Calculated properties

- amorphous In-Ga-Zn-O (In:Ga:Zn = 5:1:6), In atom (bonded to 6 O; 3.16 Å from the defect) at interstitial H (charge +1; as a hydroxyl; nearest metals In at 2.4 Å, Zn at 2.5 Å, In at 2.6 Å, In at 2.7 Å and In at 3.0 Å): r2SCAN (remark: not checked against measurements; a learned potential made the glass; without the cell's charged background, about 0.2 eV higher per unit of positive charge; with the core hole its sign may differ) initial-state ΔBE(In 1s) vs. the In mean in the defect-free film -0.41 eV, defect-induced initial-state shift in the In 1s binding energy of the same atom 0.09 eV
- HfO2/GaN(0001) stack, N dangling bond (backed by three Ga) (charge -1; 1.1 Å into the GaN from the interface at the N face (000-1) of GaN; nearest its centre are N at 0.0 Å, Ga at 1.8 Å and Ga at 1.9 Å) in a stack: PBEsol on HSE06 geometries (remark: atoms' shifts narrowly missed their lab check; one small model of the interface) defect-induced initial-state N 1s binding-energy shift for one atom 3.1 Å from the defect center (2nd highest value among 3 site types at that distance) -0.34 eV, defect-induced N 1s XPS binding energy shift in the initial-state approximation for the one atom of the highest-valued of 3 types located 3.1 Å from the center of the defect -0.15 eV, initial-state ΔBE(N 1s) due to the defect (single atom, lower ΔBE of 2 site types 3.2 Å from defect center) -0.37 eV, average initial-state N 1s BE shift due to the defect for the 2 atoms in the higher-valued of 2 groups 3.2 Å from its center -0.26 eV, initial-state contribution to the defect-induced N 1s binding-energy shift of an atom 3.3 Å from the defect's center -0.23 eV, initial-state contribution to the defect-induced Hf 4f binding-energy shift of an atom 3.4 Å from the defect's center -0.11 eV
- MgO (Fm-3m), V_{Mg}-Al_{Mg} associate, charge +1, spin 1, about C2v symmetry, nucleus: O with 5 Mg at 2.02 to 2.06 Å, 3.05 Å from the atom with the most spin, mean of 2 alike: PBEsol on HSE06 geometries isotropic ¹⁷O HFCC -2.41 MHz, A_dip(¹⁷O) (A∥ = A_iso + 2A_dip) -4.08 MHz, nuclear quadrupole coupling constant of ¹⁷O -0.68 MHz, integrated spin magnetization in the atom's Voronoi volume 0.115 electrons
- solid Ir(C5Me5)(cod), molecular crystal, SG P21/c, 4 f.u./primitive cell, hypothetical packing modeled on the Co analog: rev-vdW-DF2 (remark: this method missed its lab check on differences between like compounds; probably too high, as the crystal has no thermal expansion or disorder) ΔS_subl (T = 298 K, P = 1 bar) 220 J/(mol K)